DFT results

gas-phase reaction SeI2 + H2O → SeI(OH) + HI / ωB97M-V//PBE0-D3(BJ) (remark: not checked against measurements; the barrier from the reactants' complex may be much higher) / activation enthalpy at 298 K (one step, from separated reactants) 127.4 kJ/mol / Gibbs energy of activation at 298 K and 1 bar (one step, from separated reactants) 170 kJ/mol / Gibbs energy of activation at 500 K and 1 bar (one step, from separated reactants) 201 kJ/mol / Gibbs energy of activation at 700 K and 1 bar (one step, from separated reactants) 231 kJ/mol
gas-phase reaction W(OiPr)6 + NH3 → W(NH2)(OiPr)5 + iPrOH / ωB97M(2)//PBE0-D3(BJ) (remark: not checked against measurements; the barrier from the reactants' complex may be much higher) / activation enthalpy at 298 K (one step, from separated reactants) 118.3 kJ/mol
reaction of Ga(CH<sub>3</sub>)<sub>3</sub> with SiH<sub>4</sub> to form Ga(SiH<sub>3</sub>)(CH<sub>3</sub>)<sub>2</sub> and CH<sub>4</sub> in the gas phase / PW6B95-D3(BJ)//ωB97X-D3(BJ) (remark: not checked against measurements) / activation enthalpy at 298 K (from separated reactants, singlet path) 137.9 kJ/mol
gas-phase reaction HfCpCl3 + Si(OH)2(OSiH3)2 → Hf(OSi(OH)(OSiH3)2)CpCl2 + HCl, second reactant: a molecular model of a geminal silanol; surface modeled: silica / ωB97M-V//ωB97X-D3(BJ) (remark: not checked against measurements) / activation enthalpy at 298 K (from separated reactants, singlet path) -9.8 kJ/mol
the gas-phase reaction Si(CH3)3(NHSi(CH3)3) + cyclo[OSiH2OSiH2OSiH2] → Si(CH3)3(NHSiH2OSiH2OSiH2OSi(CH3)3), second reactant: a molecular model of a siloxane ring of three Si; surface modeled: silica / PW6B95-D3(BJ)//ωB97X-D3(BJ) (remark: not checked against measurements) / activation enthalpy at 298 K (from separated reactants, singlet path) 92.2 kJ/mol
gas-phase reaction Ru(acac)2(cod) + H2 → RuH(acac)(cod) + Hacac, acac: acetylacetonato, cod: 1,5-cyclooctadiene / ωB97M(2)//ωB97M-V (remark: not checked against measurements; oxidative addition wasn't searched) / activation enthalpy at 298 K (one step, from separated reactants) 98.0 kJ/mol
gas-phase reaction AlHMe2 → AlMe + CH4 / ωB97M-V//PBE0-D3(BJ) (remark: not checked against measurements) / activation enthalpy at 298 K (one step) 313.4 kJ/mol / Gibbs energy of activation at 298 K and 1 bar (one step) 314 kJ/mol / Gibbs energy of activation at 500 K and 1 bar (one step) 313 kJ/mol / Gibbs energy of activation at 700 K and 1 bar (one step) 312 kJ/mol
gas-phase reaction Ge(NEtMe)4 → Ge(NHMe)(NEtMe)3 + C2H4 / PBE0-D3(BJ) (remark: not checked against measurements) / activation enthalpy at 298 K (one step) 269.1 kJ/mol / activation entropy at 298 K and 1 bar (one step) 11 J/(mol K)
the gas-phase reaction WO2(OiPr)2 → WO2H(OiPr) + Me2CO / ωB97M(2)//PBE0-D3(BJ) (remark: not checked against measurements) / activation enthalpy at 298 K (one step) 172.2 kJ/mol
gas-phase reaction Ge(OtBu)2 → Ge(OH)(OtBu) + Me2C=CH2 / PBE0-D3(BJ) (remark: not checked against measurements) / activation enthalpy at 298 K (one step) 225.2 kJ/mol / activation entropy at 298 K and 1 bar (one step) 11 J/(mol K)
the gas-phase reaction Al(CH3CH(CH2)CH3)2I → AlH(CH3CH(CH2)CH3)I + CH3C(CH2)CH3 / rev-vdW-DF2//PBE0-D3(BJ) (remark: the same calculation in ωB97M-V missed its lab check on main-group barriers; the saddle lies below the separated products) / activation enthalpy at 298 K (one step) 87.5 kJ/mol
gas-phase reaction Si(CH3)3(OH) → Si(CH3)2(O) + CH4 / RPBE//PBE0-D3(BJ) (remark: the same calculation in ωB97M-V missed its lab check on main-group barriers) / activation enthalpy at 298 K (one step) 230.6 kJ/mol
gas-phase reaction Zr(CH3O)(MeCp)2(CH3) → Zr(HCHO)(MeCp)2 + CH4 / RPBE//PBE0-D3(BJ) (remark: the same calculation in ωB97M-V missed its lab check on main-group barriers) / activation enthalpy at 298 K (one step) 127.2 kJ/mol
gas-phase reaction MoCl5 + cyclo[NHSiH2NHSiH2] → Mo(NHSiH2NHSiH2Cl)Cl4, second reactant: a molecular model of a silazane ring of two Si; surface modeled: silicon nitride / PW6B95-D3(BJ)//ωB97X-D3(BJ) (remark: not checked against measurements; a structure keeps a stray imaginary mode) / activation enthalpy at 298 K (from separated reactants, doublet path) -58.4 kJ/mol
gas-phase reaction Al(C2H5)2(acac) → Al(CH3C(O)CHC(CH2)O)(C2H5) + C2H6, acac: acetylacetonate / CCSD(T)//PBE0-D3(BJ) (remark: the same calculation in ωB97M-V missed its lab check on main-group barriers) / activation enthalpy at 298 K (one step) 220.8 kJ/mol
gas-phase reaction WCl5 + SiH4 → WHCl4 + SiH3Cl / ωB97M(2)//PBE0-D3(BJ) (remark: not checked against measurements; spin-orbit coupling is treated only roughly) / activation enthalpy at 298 K (one step, from separated reactants) 59.3 kJ/mol